Simulation summary

According to RPBE, Pb2FeBiO6 (space group P4/mmm) (on the lattice of Pb2FeNbO6) has a density of states within about 0.2 eV of the Fermi level of 0.206 states/eV per atom, a spin polarisation near the Fermi level of -2.78 % and a largest spin moment on one atom of 3.165 μB.
At the TPSS level, B2 MgAg shows a density of states within about 0.2 eV of the Fermi level of 0.284 states/eV per atom and a mean Fermi velocity of 12.66 10⁵ m/s.
At the RPBE level, a 2D sheet of GaSbSe3 shows a density of states within about 0.2 eV of the Fermi level of 0.304 states/eV per atom.
At the PBE level, Co2OSeI2 (space group P4mm) (remark: doubtful) shows a density of states within about 0.2 eV of the Fermi level of 0.989 states/eV per atom.
According to PBE, orthorhombic Cu2NiSn (space group Amm2) (biaxially strained by +2% in the (001) plane, cell otherwise fixed) has a density of states within about 0.2 eV of the Fermi level of 0.448 states/eV per atom.
According to LAK, orthorhombic Pd2FeCo (space group Pmm2) (at the lattice parameters of Mn2FeCo) has a density of states within about 0.2 eV of the Fermi level of 0.498 states/eV per atom, a mean Fermi velocity of 4.467 10⁵ m/s, a spin polarisation near the Fermi level of -62.14 % and a largest spin moment on one atom of 2.923 μB.
At the PBEsol level, BaFe2P2I2 (space group C2/m) (on the lattice of BaFe2P2Br2) shows a density of states within about 0.2 eV of the Fermi level of 0.485 states/eV per atom, a spin polarisation near the Fermi level of 22.27 % and a largest spin moment on one atom of 1.165 μB.
According to PBEsol, rhombohedral Zr2TaNb2N5 (space group R3m) ((0001) plane strained biaxially by -2.25%) has a density of states within about 0.2 eV of the Fermi level of 0.412 states/eV per atom, an energy relative to the unstrained cell of 14.71 meV/atom and a mean in-plane stress, positive in tension of -9.354 GPa.
According to PBEsol, orthorhombic RuCoPtNi (space group Pmmm) has a density of states within about 0.2 eV of the Fermi level of 1.600 states/eV per atom, a spin polarisation near the Fermi level of -9.35 % and a largest spin moment on one atom of 1.364 μB.
At the LDA level, trigonal RuAl2 (space group P-3m1) shows a density of states within about 0.2 eV of the Fermi level of 0.588 states/eV per atom and a mean Fermi velocity of 5.210 10⁵ m/s.
According to PW91, orthorhombic BiSbSe4 (space group Cmmm) has a density of states within about 0.2 eV of the Fermi level of 0.734 states/eV per atom.
According to PBEsol, monoclinic MoNbAl6 (space group C2/m) has a density of states within about 0.2 eV of the Fermi level of 0.413 states/eV per atom.